{"formula": "Pd3Zn", "sg": "Pmmm", "xc": "PBEsol+DMFT", "calculated band gap [eV]": 0.00}
{"formula": "TiCl3", "sg": "R-3, #148", "case": "under an applied pressure of 3 GPa", "xc": "PBEsol+SOC", "calculated band gap [eV]": 0.00}
{"formula": "Fr2NaGaCl5F", "sg": "I4mm, #107", "case": "+1.8% shear deformation between [110] and [001]", "xc": "DD-r²SCANH", "calculated band gap [eV]": 6.40}
{"formula": "Pd2CuSn", "sg": "Fmmm", "xc": "HSE06", "calculated band gap [eV]": 0.00}
{"formula": "BaScAgTe3", "sg": "Cmcm, #63", "xc": "DD-PBE0", "calculated band gap [eV]": 0.94}
{"formula": "Ti2MoSb", "sg": "P4/mmm, #123", "xc": "HSE06", "calculated band gap [eV]": 0.00}
{"formula": "InAl2NP2", "sg": "Imm2, #44", "case": "under an applied pressure of 2 GPa", "xc": "r2SCAN", "calculated band gap [eV]": 1.40}
{"formula": "CsPbO6I", "sg": "P312", "xc": "HSE06", "calculated band gap [eV]": 3.16}
{"formula": "LiBeP", "sg": "P4/nmm, #129", "case": "uniaxial [001] strain of +1.5%, laterally clamped", "xc": "PBEsol", "calculated band gap [eV]": 1.08}
{"formula": "Cr2MoVN4", "sg": "P3m1, #156", "case": "(0001) plane strained biaxially by +2.4%, remaining dimensions unchanged", "xc": "r²SCAN+rVV10", "calculated band gap [eV]": 0.00}
{"formula": "Ni2CuIn3", "sg": "Cmmm, #65", "xc": "optB88-vdW", "calculated band gap [eV]": 0.00}
{"formula": "AgBiF4", "sg": "I41/amd, #141", "xc": "r2SCAN", "calculated band gap [eV]": 3.38}